First-principles data

Formula	Space group	Case	Functional	Binding energy of the lowest singlet exciton by the Bethe-Salpeter equation [eV]	Height of the first bright exciton above the lowest singlet [meV]	Separation of the lowest singlet from the first that isn't dark [meV]	Total oscillator strength of the first bright exciton [per nm³]	Best-polarised oscillator strength of the first bright exciton [per nm³]	Height of the lowest singlet exciton above the lowest triplet [meV]
Al2K2As2O7	R-3m, No. 166	gap: G0W0	the Bethe-Salpeter equation (on r2SCAN's bands)	1.611	0.000	0.000	4.17	6.3	1092.8
BeOHF	Pna2_1, No. 33	gap: G0W0	the Bethe-Salpeter equation (on r2SCAN's bands)	1.564	13	13	2.45	7.3	376.0